First-principles data

optB88-vdW//rev-vdW-DF2 run on the reaction Si3H8* → SiH3SiH2SiH2* + H* on Ni-terminated δ-Ni2Si(100) (axes b < a < c) precovered with 5.7 Cl per nm², 1.05 nm² cell (remark: the same calculation in rev-vdW-DF2 missed its lab check on clean surfaces' barriers; an adsorbed state may be short-lived; it may split as it lands) finished: energy barrier for the surface reaction from the adsorbed initial state = 0.32 eV
DFT (PBEsol) run on a 5-atom Ru cluster on θ-TaN(0001), with a full layer of NH in the places of the next N, lowest form found, unreacted with the surface (remark: the same calculation in r2SCAN+rVV10 missed its lab check; the intact adatom is only metastable; rests on an intact structure that is metastable against reacting with the surface; an idealized termination) finished: E_b/n relative to isolated adatoms (positive = attractive) = 1.23 eV, E_(N−1) + E_1 − E_N (adsorbed clusters and isolated adatom) = 2.61 eV
r²SCAN-D4//ωB97X-D3(BJ) run on the gas-phase oxidative addition Ir(EtCp) + Cl2 → Ir(EtCp)Cl2 (remark: the same calculation in ωB97M-V missed its lab check on transition metals' reaction enthalpies; strong spin-orbit coupling is left out) finished: H(products) − H(reactants) at 298 K = -605.3 kJ/mol
detailed balance with unit sticking on RPBE//rev-vdW-DF2 run on CH3CH(CH3)NCHCH3–NiSi(010) adsorption system (nickel/silicon surface termination, Miller indices in the b < a < c setting) (remark: the same calculation in rev-vdW-DF2 missed its lab check on binding energies) finished: log10(k_des/s⁻¹) at 200 °C = 11.3, log10(k_des/s⁻¹) at 300 °C = 12.6, log10(k_des/s⁻¹) at 400 °C = 13.5
r²SCAN on r²SCAN+rVV10 geometries run on clean Ge(100)-p(2×2) with buckled dimers, O atom (bonded to O, and to Ge of the surface; one of 2 alike) of intact adsorbed O3, coverage 0.78 per nm² (remark: at best metastable, as a reacted form is lower; less sure, as electrons probably drifted into a level that the hole pulls down) finished: final-state Bader charge of O, including the core-hole charge = -0.35 e, adsorbate Bader electron gain in the core-hole state (overstates charge transfer) = 0.50
harmonic transition-state theory on optB88-vdW//rev-vdW-DF2 run on the reaction [CH3][N]1[Si]2[N]([CH3])[C]12[CH3]* → cyclo[C(CH3)N(CH3)SiN(CH3)]* on Ni(111) (remark: the same calculation in rev-vdW-DF2 missed its lab check on barriers; an earlier saddle may be higher; further bonds break past the saddle) finished: log10 k_fwd (s⁻¹) at 200 °C = 0.8, log10 k_fwd (s⁻¹) at 300 °C = 2.3, log10 k_fwd (s⁻¹) at 400 °C = 3.3, log10 k_r (s⁻¹) for the reverse reaction at 300 °C = 9.5
RPBE//r²SCAN+rVV10 run on amorphous HfF4, ligand transfer F* + TiCl4 → Cl* + TiFCl3, which hands Cl to a top Hf atom (originally bonded to 6 F), 1.39 nm² cell (remark: not checked against measurements; one site of one small amorphous model) finished: reactant adsorption energy before reaction (negative means binding) = 0.54 eV, reaction energy ΔE = E(separated products) − E(separated reactants) = 0.08 eV, energy of the adsorbed products relative to the separated reactants, before desorption = 0.45 eV, energy of the desorbed gaseous product relative to its adsorbed state = -0.36 eV
ωB97M-V//r²SCAN+rVV10 run on YF3(010) carrying one additional YF3 formula unit, reaction Y(hfac)2* + F* + Hhfac(g) → Y(hfac)3* + HF(g) at the added Y atom (originally bonded to 6 F), 1.66 nm² cell (remark: not checked against measurements) finished: reaction energy of the ligand's uptake = -0.41 eV
HSE06 ΔSCF on r²SCAN geometries run on MgO (Fm-3m), Os on Mg's site, charge 0, atom: Mg with 6 O at 2.10 to 2.11 Å, 3.0 Å from the defect (remark: such values missed their lab check, which had only other elements; the frozen core may make Mg's shifts 10 to 20% too large) finished: binding-energy shift of the Mg 2p photoemission peak from its position in the defect-free material = 0.04 eV
DFT (PBEsol) run on amorphous Si3N4 with 4.3 NH2 and 4.3 NH per nm², band of the antisymmetric N-H stretch of hydrogen-bonded NH2 bonded to Si (one mode per cell) at the reacting site after the step N-H* + HfCl4 → N-HfCl3* + HCl, 1.2 nm² cell (remark: not checked against measurements; one small patch, and a learned potential made the glass; the product may have lower forms; rough, from few k-points) finished: in-plane IR intensity per cell (x + y) = 510 km/mol
DD-PBE0 on HSE06 geometries run on monoclinic hafnium oxide (No. 14), tin substitutional on hafnium neighboring a sulfur substitutional on oxygen (SnHf–SO), charge +1, spin 1/2, on the O site with 3 Hf at a mean 2.08 Å, about C1 symmetry, nucleus: S with 1 Sn at 2.33 Å, 2 O at 2.37 to 2.61 Å and 3 Hf at 2.48 to 2.88 Å, part of the defect and with the most spin (remark: this charge is never the stable one; the isotropic part lacks core polarization) finished: ³³S Fermi contact hyperfine coupling = 26.1 MHz, ³³S axial hyperfine coupling constant b (where A∥ = a + 2b) = 50.9 MHz
HISS run on interstitial H near the interface of amorphous Al2O3 on SnO(001), 4.9 Å into the amorphous Al2O3 from interface 2, bonded to 1 O at charge +1, bonded to 2 Al at charge -1, Fermi level at the VBM of SnO, against H2 molecules (remark: one site in one model; not checked against measurements) finished: defect formation energy in charge state +1 = 0.53 eV, defect formation energy in charge state 0 = 2.37 eV
LC-ωPBE-D3(BJ)/SMD//B3LYP-D4 run on breaking of the germanium-germanium bond in GeH2(GeH3)-GeH3 (a molecular model of germanium) by the OH⁻ ion in water, 6 further explicit waters, etchant at 1 mol/L, direct path with no adduct (remark: this method missed its lab check) finished: Gibbs free energy of association of the separated reactants into the reactant complex at 25 °C = 22.7 kJ/mol, G(intermediate) − G(separated reactants) at 25 °C (bond broken, new group on the center) = 96.8 kJ/mol, G_rel of the 2nd TS (H transfer, 25 °C, reference: reactants at infinite separation) = 117.0 kJ/mol, G_rel of the product complex (25 °C, reference: infinitely separated reactants) = 36.4 kJ/mol
hybrid DFT (HSE06) run on α-quartz silica (No. 154), fluorine interstitial (F_i), net spin 0 μB at charge +1 and 1 μB at charge 0, in a metastable form at charge +1 (remark: the same atoms are lower as another defect; from an extrapolated curve; such values missed their lab check) finished: E_rel (q = +1, from the q = 0 geometry) = 3.61 eV
PBEsol on HSE06 geometries run on c-indium oxide, indium-site vacancy neighboring a zirconium substitutional on indium (VIn–ZrIn), charge -1, spin 1/2, on the In site with 6 O at a mean 2.18 Å and the In site with 6 O at a mean 2.19 Å, about C1 symmetry (remark: this charge is never the stable one) finished: net spin magnetization summed over all In sites = -0.02 electrons, net spin magnetization summed over all O sites = 1.02 electrons, net spin magnetization summed over all Zr sites = 0.00 electrons
hybrid DFT (HSE06) run on O vacancy with added 2 F near the interface of SiO2 on Si(001) (model 2), 5.2 Å into the amorphous SiO2 from interface 1 (remark: one site in one model; not checked against measurements) finished: binding energy (positive if bound) relative to 2 separate atoms of interstitial F 5.4 Å into the amorphous SiO2 (Fermi level at the VBM of Si) = 6.27 eV, binding energy (positive if bound) relative to 2 separate atoms of interstitial F 5.4 Å into the amorphous SiO2 (Fermi level at mid-gap of Si) = 5.15 eV, binding energy (positive if bound) relative to 2 separate atoms of interstitial F 5.4 Å into the amorphous SiO2 (Fermi level at the CBM of Si) = 4.02 eV
DFT (r2SCAN) run on CuInP2Se6 monolayer, CuInP2S6 structure type, at +1% biaxial strain, in a form with no polar shift, on the polar form's lattice (remark: not checked against measurements) finished: relative energy (polar phase taken as zero) = 195.37 meV per 10-atom cell
HSE06 (relaxed in HSE06) + transition-state theory with r²SCAN prefactors run on oxygen vacancy in amorphous In–Ga–Zn–O (In:Ga:Zn = 1:1:4), 156-atom sample no. 4 (remark: a learned potential made the glass; not checked against measurements; corrected for the glass's own relaxation) finished: log₁₀ D_q (cm² s⁻¹), q = +2, at 100 °C = -20.2, log₁₀ D_q (cm² s⁻¹), q = +2, at 200 °C = -16.2
RPBE//r²SCAN+rVV10 run on hydroxylated tetragonal SrTiO3(001) surface with SrO termination in reconstructed form, carrying OH that bridge two Sr and lattice OH, after 5.0 HF per nm² have adsorbed, 1.21 nm² cell (remark: a rebuilt layer, which a real surface needn't reach) finished: vacuum-level shift ΔE_vac from the unmodified surface, with the slab-interior potential as reference = 0.83 eV
binary-encounter-Bethe (BEB) theory on G0W0 levels//ωB97X-D3(BJ) run on gaseous PtCl2(PMe3), name: dichloro(trimethylphosphine)platinum (remark: not checked against measurements) finished: total electron-impact ionization cross section at 70 eV = 27.7 Å², total electron-impact ionization cross section at 100 eV = 26.5 Å², total electron-impact ionization cross section at 200 eV = 20.7 Å², total electron-impact ionization cross section at 500 eV = 12.0 Å², total electron-impact ionization cross section at 1000 eV = 7.20 Å²
DFT (r2SCAN) run on H diffusion along the Σ5 (210)[001] symmetric tilt grain boundary in fcc Ag (remark: this method missed its lab check) finished: substitutional hydrogen energy relative to the most stable hydrogen state there = 0.19 eV, energy penalty for interstitial occupancy by H relative to its most stable state there = 0.00 eV
r²SCAN with a full core hole run on amorphous InGaZnO4 (cooled at 3 K/ps), O atom (neighbours Zn at 1.97 Å (which has 4 O), In at 2.10 Å (6 O), In at 2.27 Å (5 O), In at 2.45 Å (6 O)), defect-free, quenched sample 8, 1 eV broadening, energy scale calibrated to ZnO's measured peak (remark: not checked against measurements; a learned potential made the glass) finished: O K-edge XANES peak height (absolute cross section, peak 1 of 4) = 0.95 Mb, cross section at the 2nd of 4 maxima in the O K-edge NEXAFS = 0.85 Mb, photoabsorption cross-section σ at the 3rd of 4 O K-edge peaks = 0.41 Mb, O K-edge absorption cross section at the 4th of 4 peaks = 0.34 Mb
hybrid DFT (HSE06) run on corundum (alumina), tantalum interstitial (Ta_i), net spin 1 μB at charge 0 and 2 μB at charge -1, in a metastable form at charge 0 (remark: one charge is never the lowest (negative U); the spin is unsure) finished: (0/−1) charge transition level above the VBM = 7.31 eV, (0/−1) charge transition level below the CBM = 0.81 eV
LAK ΔSCF on r²SCAN geometries run on amorphous In-Zn oxide (In:Zn = 1:2), Zn atom (neighbours O at 1.95, 1.97, 2.01 and 2.03 Å; nearest metal Zn at 3.06 Å), defect-free, quenched sample 6 (remark: not checked against measurements; a learned potential made the glass) finished: ΔBE(Zn 2p) relative to the Zn mean in the defect-free film = -0.02 eV
TASK on r²SCAN geometries run on BP:Mg (F-43m, [Mg] = 2.7×10²¹ cm⁻³, 6.25% of the B sublattice), periodic array of neutral dopants, at the undoped r2SCAN lattice, no spin-orbit coupling (remark: not checked against measurements) finished: rigid-band Fermi energy measured downward from the valence band edge of the dopant-free host at matched hole density = 0.623 eV, rigid-band DOS at E_F of the host at the same p-type carrier concentration = 7e+21 per eV per cm³
r²SCAN+rVV10 run on (001)-oriented polar orthorhombic Hf0.5Zr0.5O2 (space group Pca2_1) between short-circuited niobium-terminated NbN(111) electrodes, 8 cation planes thick, ordered alloy, rock-salt NbN strained to fit the film, abrupt single-domain model, polarization counted from cubic fluorite, polarized from bottom to top, with one O moved from the film's outermost layer into the electrode at the top interface, one per 79 Å², neutral cell, planes counted from the interface that the polarization points away from (remark: not checked against measurements; an electrode reconstructed) finished: shift of the local bands in cation layer 7 caused by the defect, measured from the Fermi energy = 0.24 eV, shift of the local bands in cation layer 8 caused by the defect, measured from the Fermi energy = 0.34 eV
optB88-vdW//rev-vdW-DF2 run on Al(CH3)3 adsorbed on Al-terminated Al3Ta(110) with 17.2 × 10¹⁴ atoms/cm² of predeposited Al, 1.4 nm² cell (remark: the same calculation in rev-vdW-DF2 missed its lab check on clean surfaces) finished: E_ads (negative if bound) = -0.79 eV
RPBE on rescaled rev-vdW-DF2 geometries run on subsurface N interstitial in RhAl(110) (Al/Rh termination), the most weakly bound atom of an adsorbed layer of 5.3 N atoms/nm² (4 per cell), with the others left on the surface, most stable site up to 2.15 Å deep (remark: the same calculation in rev-vdW-DF2 missed its lab check on pure metals; reference state: metastable, as a structure with two adatoms bonded lies lower) finished: energy difference ΔE with respect to N at the surface adsorption site = 1.18 eV
DFT (r2SCAN) run on Si on C's site near the interface of nitrided SiO2 on the polar faces of 4H-SiC, 0.7 Å into the 4H-SiC from interface 1, the Si face, (0001), of 4H-SiC against nitrided SiO2, at a site bonded to 4 Si, Fermi level at the VBM of 4H-SiC, against Si and graphite (remark: one site in one model; includes a wider rearrangement of the stack; its rebonding leaves an atom further out short of a bond; not converged with the cell's size; not checked against measurements) finished: defect formation energy in charge state +4 = 3.53 eV
r²SCAN ΔSCF run on zinc-blende InP (F-43m), C on P's site next to S on P's site, charge 0, atom: In with 1 C at 2.21 Å, 2 P at 2.58 Å and 1 S at 2.75 Å, 2.2 Å from the defect (remark: such values missed their lab check, which had only other elements; one k-point can split like atoms by about 0.3 eV) finished: binding-energy shift of the In 3d photoemission peak from its position in the defect-free material = 0.08 eV, initial-state contribution to the In 3d core-level shift relative to the perfect crystal = 0.00 eV, final-state contribution to the In 3d core-level shift relative to the perfect crystal = 0.08 eV
LAK on r²SCAN geometries run on amorphous In-Ga-O with In:Ga = 1:1, O atom (bonded to 3 Ga; 3.95 Å from the defect) at an O vacancy holding two H (charge +2; as one H on metal and a hydroxyl; the missing O was bonded to 2 In and 2 Ga; nearest metals Ga at 2.0 Å, In at 2.3 Å, Ga at 2.3 Å, In at 3.0 Å and In at 3.3 Å) (remark: such values missed their lab check; a learned potential made the glass) finished: ¹⁷O C_Q = 5.22 MHz
PBEsol on rescaled r²SCAN geometries run on WSi2 (tungsten disilicide) (No. 139), substrate-free layer, 2.95 nm thick, parallel to the (110) plane, 13 atomic layers, 300 K, current along [1-1-1] (remark: not checked against measurements) finished: Sharvin conductance per unit width with E_F shifted by -0.2 eV = 12.1 G₀/nm, Sharvin conductance per unit width with E_F shifted by -0.1 eV = 10.8 G₀/nm, Sharvin conductance per unit width with E_F shifted by +0.1 eV = 9.93 G₀/nm, Sharvin conductance per unit width with E_F shifted by +0.2 eV = 9.96 G₀/nm